1. silicon dangling bond with three silicon neighbors after fluorine addition, close to the interface of SiO₂ with Si(001), z = 0.8 Å into Si, with z = 0 at interface 2: HISS (remark: one site in one model; shallow levels aren't counted; a lower structure may be missing) stable charge state throughout the Si band gap 0.00 e